Computed values

compound  symmetry  system  theory  remark  bulk modulus [GPa]  measured
Ba-Mg-Zn-Bi compound BaMgZnBi2  Cmc21  -  MACE-MPA-0 (machine-learned potential)  -  33  -
Ta2Ag  Fmmm  on the lattice of Ta2Zn  r2SCAN meta-GGA  -  217  -
vacancy-ordered double perovskite Rb2SnCl6  Fm-3m  cell parameters taken from Cs2SnCl6  AM05  -  7  -
Sc-Ta-Ru-In compound ScTaRuIn  P4mm  -  PET-MAD-S 1.6 (machine-learned potential)  -  106  -
Ag-Bi compound Ag4Bi  C2/m  -  GGA-PBEsol  -  94  -
Mo-Rh-Al compound MoRh2Al5  Cm  -  PET-OMAD-S (machine-learned potential)  -  154  -
lead telluride (PbTe)  P63/mmc  -  r2SCAN meta-GGA  -  42  PbTe (NaCl type, Fm-3m): bulk modulus = 41.1 GPa (single crystal, 298 K, ultrasonic)
Nb-W-Co compound NbW3Co8  P-4m2  -  SevenNet-l3i5 (machine-learned potential)  -  280  -
LiLa2AgO2Te2  P-4m2  -  MACE-MPA-0 (machine-learned potential)  -  58  -
TaS2  R3m  at 6 GPa  BEEF-vdW  -  85  -
hafnium titanium silicide (HfTi2Si3)  P-1  -  PET-OMat-S (machine-learned potential)  -  147  -
Co-Sn-Al compound Co7SnAl4  P-3m1  -  r2SCAN meta-GGA  doubtful  153  -